| formula | space group | system | functional | remark | result |
|---|---|---|---|---|---|
| ordered Hf0.5Zr0.5O2 | Pc, #7 | substitutional Rh impurity at the Hf site, polar orthorhombic phase, alternating Hf/Zr (001) layers, charge state -1 | r²SCAN | such values missed their lab check, which had only other elements; the frozen core may make Hf's shifts 10 to 20% too large | Hf 4f binding energy shift relative to defect-free bulk in the initial-state approximation (single atom 3.4 Å from the defect centre) -0.11 eV; Hf 4f binding energy shift relative to defect-free bulk in the initial-state approximation (single atom 3.6 Å from the defect centre) -0.16 eV; Hf 4f binding energy shift relative to defect-free bulk in the initial-state approximation (single atom 3.8 Å from the defect centre) -0.37 eV |
| the reaction CH3OH* → CH3O* + H* on Mo/N-terminated β-Mo2N(001) | - | - | RPBE//rev-vdW-DF2 | - | activation energy from the adsorbed reactant 0.70 eV; TS energy vs. gas-phase reactant 0.37 eV |
| wurtzite-structure AlN containing 4.17 at.% indium and 4.17 at.% gadolinium relative to total cations | - | fully relaxed Al44In2Gd2N48 supercell, one special quasi-random structure | r2SCAN+rVV10 | this method missed its lab check | in-plane optical dielectric constant (perpendicular to c) 4.46; ion-clamped dielectric constant parallel to c 4.63 |
| bare amorphous InGaZnO4 | - | O atom (bonded to H and C, and to Zn of the surface; donating an H bond to O) of intact adsorbed iPrOH, coverage 0.86 per nm² | HSE06 ΔSCF on r2SCAN+rVV10 geometries | not checked against measurements; one small patch, and a learned potential made the glass | core-level O 1s binding-energy shift (relative to O bonded to H and C in gaseous iPrOH) 0.25 eV |
| cluster of 2 Nb atoms on Cu(111) | - | best structure from the search, no reaction with the substrate | RPBE | the same calculation in r2SCAN+rVV10 missed its lab check | cluster binding energy per atom vs. separated adatoms on the surface (positive = bound) 1.33 eV; reaction energy for cluster(N) → cluster(N−1) + isolated adatom, all adsorbed 2.66 eV; ΔE per atom relative to bulk metal 2.10 eV; average binding energy per atom of the supported cluster, free-atom reference (positive = bound) 4.29 eV |
| O⁺ elimination from HfO2⁺ in vacuum to yield HfO | - | - | ωB97M-V//ωB97X-D3(BJ) | not checked against measurements | ΔE_diss(0 K) 10.06 eV |
| gaseous Rh(CO)4⁻ | - | singlet, anion of: tetracarbonylrhodium | ωB97X-D3(BJ) | - | charge on the Rh atom from Hirshfeld population analysis (HPA) 0.04 e; Hirshfeld fragment charge of each CO ligand -0.26 e |
| polar orthorhombic (Pca21) ZrO2 with Mg on 3.12% of the cation sites and compensating vacancies on 1.56% of the O sites | - | (111) film at +2% biaxial strain, one quasi-random Zr31MgO63 cell | r²SCAN | not checked against measurements | cell parameter a 5.331 Å; b-axis lattice parameter 5.113 Å; unit-cell parameter c 5.134 Å |
| H2S adsorbed on the clean NiSi(010) surface, indexed in the Pnma setting with b shortest | - | molecularly adsorbed at 0.89 per nm² | r2SCAN+rVV10 | the thin slab distorts; the surface is metastable, as it has a lower form; at best metastable, as a reacted form is lower in r2SCAN+rVV10; a bond of the surface opens | net charge of the adsorbed species by Bader partitioning 0.02 e; ΔWF on adsorption -0.68 eV |
| amorphous InGaZnO_x (In/Ga/Zn molar ratio 4/1/1) | - | H atom (neighbours Zn at 1.81 Å (which has 4 O); nearest O at 1.86 and 2.51 Å) with the most spin in its sphere at interstitial H (charge 0; as H on metal; nearest metals Zn at 1.8 Å, Zn at 2.3 Å, Zn at 2.3 Å, Ga at 2.3 Å and Ga at 2.5 Å) | LAK on r2SCAN geometries | a learned potential made the glass; the structure isn't a minimum in HSE06; this form is never the stable one in HSE06 | s contribution to the local spin moment in the PAW sphere 0.237 electrons |
| Si2N2O | Cmc21 | vacancy of O, charge +1, spin 1/2, about Cs symmetry, nucleus: Si with 1 O at 1.62 Å and 3 N at 1.71 to 1.75 Å, 3.0 Å from the atom with the most spin, mean of 2 alike | DD-PBE0 on HSE06 geometries | this charge is never the stable one; the isotropic part lacks core polarization | ²⁹Si isotropic hf coupling (A_xx + A_yy + A_zz)/3 -7.84 MHz; A_dip(²⁹Si) (A∥ = A_iso + 2A_dip) -0.93 MHz |
| Ti(HN(CH3)2)(N(CH3)2)2Cp(NH) adsorbed on N/Ti-terminated TiN(100) | - | - | optB88-vdW//rev-vdW-DF2 | the same calculation in rev-vdW-DF2 missed its lab check | formation energy relative to Ti(s), CH4(g), NH3(g) and H2(g) 6.16 eV |
| SiBrCl* → SiBr* + Cl* on the Si/Ti-terminated C54-TiSi2(131) surface (lattice parameters a < b < c) | - | - | optB88-vdW//rev-vdW-DF2 | the same calculation in rev-vdW-DF2 missed its lab check; the top lies below the separated reactants or products | activation energy from the adsorbed reactant 0.01 eV |
| h-BN-like GaN with 16.7% Gd substitution on the cation sublattice, layers constrained to be planar | - | film constrained in plane to the (0001) net of the wurtzite phase, equibiaxial strain +1%, alloy modeled by one Ga40Gd8N48 SQS | HSE06 on r2SCAN+rVV10 geometries | this method missed its lab check; 4f levels left out | calculated VBM–CBM gap (counting any defect levels) 2.66 eV |
| gaseous VO2 | - | name: vanadium dioxide | ωB97M-V//ωB97X-D3(BJ) | not a one-electron transition, so may not be a spectrum's first strong band | anion relaxation energy (E_relaxed − E_neutral geometry) -0.07 eV |
| gaseous Si(NHtBu)⁻ | - | triplet, anion of: (tert-butylamido)silicon | r2SCAN-D4//ωB97X-D3(BJ) | the singlet is spin-contaminated, so the true gap may differ much; a ground state's spin is unsure; the ion is at best metastable | singlet–triplet electronic energy gap (E_S − E_T) 0.09 eV |